First-principles data

C3 In1 Ti4 in P63/mmc by DFT-r2SCAN => E_form -0.91 eV atom⁻¹
Ga1 La1 Pt1 Si1 in Cmcm by DFT-r2SCAN => E_form -1.07 eV atom⁻¹